Calculated properties

rev-vdW-DF2 predicts that AsF8Sb in P1 has a theoretical density of 3.55 g cm⁻³.
PBE gives Cs6OI2 in P4/mnc a theoretical density of 3.29 g cm⁻³, an energy relative to competing phases of 94 meV per atom, a cohesive energy (E_coh) of 2.08 eV/atom and a N(E_F) of 0.12 per eV per atom.
r2SCAN predicts that AlF5Mg in Immm has a theoretical density of 3.07 g cm⁻³, an energy relative to competing phases of 46 meV per atom and a cohesive energy (E_coh) of 5.19 eV/atom.
Experimentally, ClO4Rb (Pnma) has a density of 3.01 g/cm³. r²SCAN+rVV10 predicts that ClO4Rb in P-3m1 has a theoretical density of 2.57 g cm⁻³, an energy relative to competing phases of 74 meV per atom and a cohesive energy (E_coh) of 2.99 eV/atom.
r2SCAN predicts that TlSnS2 in Fd-3m has a theoretical density of 6.47 g cm⁻³, an energy relative to competing phases of 98 meV per atom, a cohesive energy (E_coh) of 3.22 eV/atom and a N(E_F) of 0.59 per eV per atom.
r2SCAN gives Al4EuNiSi2 in P4/mmm a theoretical density of 4.53 g cm⁻³, an energy relative to competing phases of -24 meV per atom, a cohesive energy (E_coh) of 4.29 eV/atom and a N(E_F) of 0.25 per eV per atom.
r²SCAN+rVV10 predicts that CdLi4N4W in I-42m has a theoretical density of 5.77 g cm⁻³ and a cohesive energy (E_coh) of 4.14 eV/atom.
r²SCAN+U gives CrCsF3 in I4/mcm a theoretical density of 4.76 g cm⁻³ and an energy relative to competing phases of 41 meV per atom.
r²SCAN+rVV10 gives BrNZn2 in I-42d a theoretical density of 5.36 g cm⁻³, an energy relative to competing phases of 15 meV per atom and a cohesive energy (E_coh) of 2.92 eV/atom.
r²SCAN+U+rVV10 gives HMn2O4Rb in P-1 a theoretical density of 4.68 g cm⁻³.
PBE gives F4FeSr in I4/mcm a theoretical density of 3.95 g cm⁻³, an energy relative to competing phases of 52 meV per atom and a cohesive energy (E_coh) of 4.75 eV/atom.
r2SCAN gives LaMnNiSi2 in I-4m2 a theoretical density of 5.92 g cm⁻³, an energy relative to competing phases of 12 meV per atom, a cohesive energy (E_coh) of 4.92 eV/atom and a N(E_F) of 0.37 per eV per atom.